DFT results

Formula	System	Theory	Remark	Result
HF/4H-SiC(11-20) at 7.5 HF nm⁻², from the clean surface	1.07 nm² cell	r²SCAN+rVV10	-	mean Bader charge before modification of surface C bonded to 1 H of the added atoms -2.76 e; q_C from Bader analysis, averaged over surface C with 1 bonded added H, after modification -2.26 e; mean d(C–Si) of intact back bonds, pre-modification, surface C receiving 1 added H 1.793 angstrom; avg. C-Si back bond length, modified surface, intact bonds, surface C with 1 added H 1.858 angstrom
fluorinated anatase TiO2(101), with 5.2 terminal F and 5.2 bridging F per nm², after replacing 2.6 O per nm² by 2 F each	1.16 nm² cell	r²SCAN+rVV10	a rebuilt layer, which a real surface needn't reach	mean Bader charge before modification of surface Ti bonded to 1 F of the added atoms 2.40 e; q_Ti from Bader analysis, averaged over surface Ti with 1 bonded added F, after modification 2.41 e; initial average length of the back bonds to fluorine and oxygen left intact by the modification, for surface titanium that binds 1 of the introduced fluorine atoms 1.962 angstrom; ⟨d⟩ after modification (intact back bonds to F and O, surface Ti with 1 added F) 1.928 angstrom